Calculations on a sheet of YFBr2 (Immm, no. 71) (2 layers) with DFT-r2SCAN yield an electron affinity χ of 3.58 eV.